| Formula | Symmetry | Case | Functional | Remark | Result |
|---|---|---|---|---|---|
| tetragonal pentatungsten trisilicide | - | no grain boundaries, completely diffuse surface scattering, orientation average | RPBE + a Boltzmann size-effect model | not checked against measurements; its bulk resistivity comes from a calculation that missed its lab check | thin-film resistivity at 295 K and 5 nm thickness 72.0 μΩ-cm; thin-film resistivity at 295 K and 10 nm thickness 63.8 μΩ-cm; thin-film resistivity at 295 K and 20 nm thickness 59.9 μΩ-cm; thin-film resistivity at 295 K and 50 nm thickness 57.7 μΩ-cm |
| rock-salt tin monophosphide | Fm-3m | (001)-oriented single crystal, current in the (001) plane at 90° to [110], completely diffuse boundary scattering at the surfaces | r2SCAN + a Boltzmann size-effect model | not checked against measurements; its bulk resistivity comes from a calculation that missed its lab check | thin-film resistivity at 295 K and 5 nm thickness 13.7 μΩ-cm; thin-film resistivity at 295 K and 10 nm thickness 11.5 μΩ-cm; thin-film resistivity at 295 K and 20 nm thickness 10.3 μΩ-cm |
| L10 PdZn | - | (111)-oriented single crystal, current in the (111) plane at 90° to [1-10], completely diffuse boundary scattering at the surfaces | r2SCAN + a Boltzmann size-effect model | not checked against measurements; its bulk resistivity comes from a calculation that missed its lab check | thin-film resistivity at 295 K and 5 nm thickness 10.8 μΩ-cm; thin-film resistivity at 295 K and 10 nm thickness 7.40 μΩ-cm; thin-film resistivity at 295 K and 20 nm thickness 5.42 μΩ-cm |
| MgZn2-type LuOs2 | - | (10-10)-oriented single crystal, current in the (10-10) plane at 90° to [-12-10], completely diffuse boundary scattering at the surfaces | r2SCAN + a Boltzmann size-effect model | not checked against measurements; its bulk resistivity comes from a calculation that missed its lab check; the mean free path is too short for Boltzmann transport to be reliable | thin-film resistivity at 295 K and 5 nm thickness 51.4 μΩ-cm; thin-film resistivity at 295 K and 10 nm thickness 49.6 μΩ-cm; thin-film resistivity at 295 K and 20 nm thickness 48.8 μΩ-cm |
| Heusler LiAg2In | - | J ∥ [10-1] on (111), single crystal, Fuchs-Sondheimer-type diffuse surfaces with p = 0 | r2SCAN + a Boltzmann size-effect model | not checked against measurements; its bulk resistivity comes from a calculation that missed its lab check | thin-film resistivity at 295 K and 5 nm thickness 17.0 μΩ-cm; thin-film resistivity at 295 K and 10 nm thickness 12.2 μΩ-cm; thin-film resistivity at 295 K and 20 nm thickness 9.62 μΩ-cm |
| LiPt | P-6m2 | no grain boundaries, completely diffuse surface scattering, orientation average | RPBE + a Boltzmann size-effect model | not checked against measurements; its bulk resistivity comes from a calculation that missed its lab check | thin-film resistivity at 295 K and 5 nm thickness 21.5 μΩ-cm; thin-film resistivity at 295 K and 10 nm thickness 14.5 μΩ-cm; thin-film resistivity at 295 K and 20 nm thickness 10.5 μΩ-cm; thin-film resistivity at 295 K and 50 nm thickness 7.96 μΩ-cm |
| Ti3B4 | Immm | (101) top surface, current along [010], single crystal with fully diffuse surfaces | r2SCAN + a Boltzmann size-effect model | not checked against measurements; its bulk resistivity comes from a calculation that missed its lab check | thin-film resistivity at 295 K and 5 nm thickness 40.7 μΩ-cm; thin-film resistivity at 295 K and 10 nm thickness 29.4 μΩ-cm; thin-film resistivity at 295 K and 20 nm thickness 23.0 μΩ-cm |
| CrB-type calcium monosilicide | - | (001)-oriented single crystal, current in the (001) plane at 90° to [100], completely diffuse boundary scattering at the surfaces | r2SCAN + a Boltzmann size-effect model | not checked against measurements; its bulk resistivity comes from a calculation that missed its lab check | thin-film resistivity at 295 K and 5 nm thickness 144 μΩ-cm; thin-film resistivity at 295 K and 10 nm thickness 106 μΩ-cm; thin-film resistivity at 295 K and 20 nm thickness 85.1 μΩ-cm |
| D022 vanadium trialuminide | I4/mmm | Al3Ti-type (D0_22), no grain boundaries, completely diffuse surface scattering, orientation average | r2SCAN + a Boltzmann size-effect model | not checked against measurements; its bulk resistivity comes from a calculation that missed its lab check | thin-film resistivity at 295 K and 5 nm thickness 131 μΩ-cm; thin-film resistivity at 295 K and 10 nm thickness 89.4 μΩ-cm; thin-film resistivity at 295 K and 20 nm thickness 64.8 μΩ-cm; thin-film resistivity at 295 K and 50 nm thickness 47.1 μΩ-cm |
| Ru2B3 | P6_3/mmc | no grain boundaries, completely diffuse surface scattering, orientation average | r2SCAN + a Boltzmann size-effect model | not checked against measurements; its bulk resistivity comes from a calculation that missed its lab check | thin-film resistivity at 295 K and 5 nm thickness 20.6 μΩ-cm; thin-film resistivity at 295 K and 10 nm thickness 13.5 μΩ-cm; thin-film resistivity at 295 K and 20 nm thickness 9.56 μΩ-cm; thin-film resistivity at 295 K and 50 nm thickness 7.06 μΩ-cm |
| L12 NbRh3 | - | no grain boundaries, completely diffuse surface scattering, orientation average | RPBE + a Boltzmann size-effect model | not checked against measurements; its bulk resistivity comes from a calculation that missed its lab check | thin-film resistivity at 295 K and 5 nm thickness 18.9 μΩ-cm; thin-film resistivity at 295 K and 10 nm thickness 14.5 μΩ-cm; thin-film resistivity at 295 K and 20 nm thickness 12.0 μΩ-cm; thin-film resistivity at 295 K and 50 nm thickness 10.5 μΩ-cm |
| Au2TiAl | Fm-3m | J ∥ [1-10] on (110), single crystal, Fuchs-Sondheimer-type diffuse surfaces with p = 0 | RPBE + a Boltzmann size-effect model | not checked against measurements; its bulk resistivity comes from a calculation that missed its lab check; the lattice has imaginary phonons at 295 K in one or more functionals | thin-film resistivity at 295 K and 5 nm thickness 64.6 μΩ-cm; thin-film resistivity at 295 K and 10 nm thickness 57.6 μΩ-cm; thin-film resistivity at 295 K and 20 nm thickness 54.4 μΩ-cm |
| β-molybdenum monoboride | Cmcm | (100)-oriented single crystal, current in the (100) plane at 90° to [001], completely diffuse boundary scattering at the surfaces | r2SCAN + a Boltzmann size-effect model | not checked against measurements; its bulk resistivity comes from a calculation that missed its lab check | thin-film resistivity at 295 K and 5 nm thickness 18.3 μΩ-cm; thin-film resistivity at 295 K and 10 nm thickness 15.3 μΩ-cm; thin-film resistivity at 295 K and 20 nm thickness 13.8 μΩ-cm |
| Heusler Ni2TaAl | - | (001)-oriented single crystal, current in the (001) plane at 90° to [110], completely diffuse boundary scattering at the surfaces | RPBE + a Boltzmann size-effect model | not checked against measurements; its bulk resistivity comes from a calculation that missed its lab check; the lattice has imaginary phonons at 295 K in one or more functionals | thin-film resistivity at 295 K and 5 nm thickness 70.7 μΩ-cm; thin-film resistivity at 295 K and 10 nm thickness 66.2 μΩ-cm; thin-film resistivity at 295 K and 20 nm thickness 64.0 μΩ-cm |
| Cu3Al | Pmmn | (001) top surface, current along [100], single crystal with fully diffuse surfaces, with the a axis shorter than b | r2SCAN + a Boltzmann size-effect model | not checked against measurements; its bulk resistivity comes from a calculation that missed its lab check | thin-film resistivity at 295 K and 5 nm thickness 9.20 μΩ-cm; thin-film resistivity at 295 K and 10 nm thickness 6.64 μΩ-cm; thin-film resistivity at 295 K and 20 nm thickness 5.13 μΩ-cm |
| Zr2Al | I4/mcm | J ∥ [001] on (110), single crystal, Fuchs-Sondheimer-type diffuse surfaces with p = 0 | r2SCAN + a Boltzmann size-effect model | not checked against measurements; its bulk resistivity comes from a calculation that missed its lab check | thin-film resistivity at 295 K and 5 nm thickness 37.8 μΩ-cm; thin-film resistivity at 295 K and 10 nm thickness 34.6 μΩ-cm; thin-film resistivity at 295 K and 20 nm thickness 33.1 μΩ-cm |